First-principles data

1. ScZrCu3 (space group C2/m): DFT-r2SCAN CIELAB lightness L* 76, a* coordinate in CIELAB color space 4, b* coordinate in CIELAB colour space 3, chroma in the CIE L*a*b* colour space 5
2. K3AsO3S (space group R3c): r2SCAN shifted to the HSE06 gap static refractive index n(0) 1.68, optical dielectric constant 2.81, n at 589 nm 1.70, Δn(λ → ∞) 0.089, birefringence at 589 nm 0.102, Abbe number 34